Computed values

non-crystalline InGaZnO<sub>4</sub>, Zn atom (bonded to 6 O at 2.02 to 2.36 Å), quenched sample no. 5, free of defects / DFT-r2SCAN (remark: such values missed their lab check; a learned potential made the glass) / ⁶⁷Zn NMR quadrupolar coupling parameter C_Q: 16.0 MHz / η<sub>Q</sub>: 0.39